DFT results

When the gas-phase dissociative electron attachment e⁻ + PH(NMe2) → P(NMe2) + H⁻ is calculated with PBE0-D3(BJ)//ωB97X-D3(BJ) (remark: not checked against measurements), the thermochemical threshold energy at 0 K is 2.55 eV. When the reaction Si-N + HF → Si-F + H-N of one molecule with one Si-N bond in Si$_{44}$N$_{62}$H$_{26}$ supercell representing amorphous SiN:H with 20 at% H (at one 1.76 Å bond picked as typical, with the attacked Si bonded to 4 N, and the leaving N to 3 Si at angles of 120° and 122° to the bond, at the transition state) is calculated with r2SCAN+rVV10 (remark: the glass is a bond-switching model; the highest of 2 saddles; the attacked bond doesn't fully break; a higher saddle may lie on the way), the Bader charge of the attacked Si is 3.07 e, the Bader charge of the leaving N is -2.06 e, the Bader charge of the molecule's F is -0.84 e and the Bader charge of the transferred H is 0.52 e. When a Mo atom (in MoO2; bonded to 2 O, and to N of the surface) of the adsorbed product of the step MoO2Cl* → MoO2* + Cl* (earlier: MoO2Cl2 dissociates at its bond to Cl) on bare TiN(100) (coverage 0.86 per nm²) is calculated with PBEsol ΔSCF on r2SCAN+rVV10 geometries (remark: its lab check passed, but had no case like this; its calibration, in a metal, may not carry over; the product may have lower forms; less sure for a transition metal in a compound), the core-level Mo 3d5/2 binding energy (from the Fermi level, calibrated to one measured line) is 228.52 eV. When an O vacancy near the interface of Al2O3 on GaN(0001) (0.8 Å into the amorphous Al2O3 from interface 1, the Ga face, (0001), of GaN against Al2O3) is calculated with HSE06 hybrid DFT (remark: one site in one model; a lower structure may be missing; this method missed its lab check), the transition level above valence band of GaN (+2/0) is 2.05 eV. We ran PBEsol on r2SCAN+rVV10 geometries on perovskite-phase CaHfO$_3$ ((001) film at +1% biaxial strain, space group P21/m, pseudocubic axes a ≤ b) (remark: not checked against measurements) and found that its mean Born effective charge of O along a is -2.69 e, its mean Born effective charge of O along b is -2.64 e and its mean Born effective charge of O along c is -2.70 e. When an H atom (of a hydroxyl; nearest O at 0.972 and 2.28 Å; its O has Ga at 1.87 Å (which has 4 O), Ga at 2.06 Å (5 O)) at interstitial H (charge +1; as a hydroxyl; nearest metals Ga at 2.4 Å, Ga at 2.4 Å, Ga at 2.9 Å, Ga at 3.1 Å and Ga at 3.7 Å) in amorphous ternary oxide containing gallium and zinc in a mole ratio of 1 to 1 is calculated with HSE06 on r2SCAN geometries (remark: such values missed their lab check, which had only other elements; a learned potential made the glass), the quadrupole coupling C_Q of ²H is 0.279 MHz and the field-gradient asymmetry η is 0.10. When the gas-phase reaction GeCl3(NHEt) → GeCl3(NH2) + C2H4 is calculated with PBE0-D3(BJ), the magnitude of the transition state's imaginary frequency is 2000 cm-1, the C-H distance in the transition state (breaking bond) is 1.420 Å, the N-C distance in the transition state (breaking bond) is 1.970 Å and the N-H distance in the transition state (forming bond) is 1.322 Å. We ran transition-state theory on r2SCAN+rVV10 on the reaction Mo(CO)6 → Mo(CO)5* + CO at a full inhibitor layer of butyl(dimethylamino)dimethylsilane (bound by SiMe2(nBu)(NMe2) + H* → SiC6H15* + C2H7N; 2.1 per nm²) on OH-terminated amorphous SiO$_2$ (4.1 OH nm⁻²) (1.45 nm² cell, gas at 10 Pa) (remark: not checked against measurements; one patch of a glass that a learned potential made; the slab has a lower form; with estimated vibrations) and found that its Arrhenius activation energy of the reaction from the adsorbed state (250 °C) is 1.66 eV, its log10 of the prefactor of the reaction from the adsorbed state in s⁻¹ (250 °C) is 12.1, its log10 of the rate constant of the reaction from the adsorbed state in s⁻¹ (250 °C) is -3.9, its log10 of the reverse rate constant in s⁻¹ (250 °C) is 8.4 and its log10 of the reaction probability per collision (250 °C) is -17.0. When an O atom (bonded to 1 In, 1 Ga and 2 Zn; 3.49 Å from the defect) at interstitial H (charge +1; as a hydroxyl; nearest metals Zn at 2.5 Å, In at 2.6 Å, Ga at 2.7 Å, In at 2.8 Å and Zn at 2.9 Å) in amorphous indium gallium zinc oxide with an atomic ratio of In:Ga:Zn = 1:1:4 is calculated with HSE06 on r2SCAN geometries (remark: such values missed their lab check; a learned potential made the glass), the quadrupole coupling C_Q of ¹⁷O is 2.58 MHz. When V$_{\mathrm{Si}}$ in zinc-blende Si$_{0.5}$Ge$_{0.5}$ (F$\bar{4}$3m, No. 216) (an ordered alloy, charge -3, spin 1/2, about C2v symmetry, nucleus: Si with 4 Ge at 2.40 to 2.43 Å, 2.43 Å from the atom with the most spin, mean of 4 alike) is calculated with HSE06 hybrid DFT (remark: the isotropic part lacks core polarization), the isotropic ²⁹Si hyperfine coupling a is -3.68 MHz and the axial ²⁹Si hyperfine coupling b (A∥ = a + 2b) is -1.57 MHz. When the reaction Ru(tmm)(CO)3 → Ru(tmm)(CO)2* + CO* (Ru(tmm)(CO)3 = tricarbonyl(trimethylenemethane)ruthenium) on Mo(110) (clean surface) (1.12 nm² cell) is calculated with RPBE//r2SCAN+rVV10 (remark: r2SCAN+rVV10 missed its lab check on barriers; a lower path may exist; the adsorbed molecule has a nearly broken bond), the activation barrier (from the adsorbed state) is 0.37 eV. We ran PBEsol ΔSCF on HSE06 geometries on a Si atom (bonded to 1 H at 1.50 Å and 3 Si at 2.37 to 2.38 Å; 5.0 Å from the defect's centre; 0.6 Å into the Si from the Si/SiO2 interface at the channel's lower face) at interstitial H (charge +1; 1.5 Å into the amorphous SiO2 from the SiO2/HfO2 interface nearest the channel's lower face) in a stack of Si(110)/SiO$_2$/HfO$_2$ stack (remark: atoms' shifts narrowly missed their lab check; one small model of the interface; the frozen core made Si's shifts 12% too large in test molecules) and found that its core-level Si 2p binding-energy shift (relative to the same atom without the defect) is 0.15 eV, its initial-state part of the Si 2p shift (relative to the same atom without the defect) is 0.16 eV and its final-state (screening) part of the Si 2p shift (relative to the same atom without the defect) is -0.01 eV.